First-principles data

HfPt2 (No. 139) by PET-OMat-S (machine-learned potential) (remark: without LO-TO splitting) → highest phonon wavenumber at q = 0 (without LO–TO splitting) 147 cm^-1
TiSi4C5 (No. 8) by PET-OMat-S (machine-learned potential) → bulk elastic modulus 138 GPa
TiIr4Al5 (No. 123) by PBEsol → lowest ω_opt(Γ) (< 0 if imaginary) 62.09 cm^-1
zinc-blende AlP by optPBE-vdW → volume per atom 21.0 Å³ per atom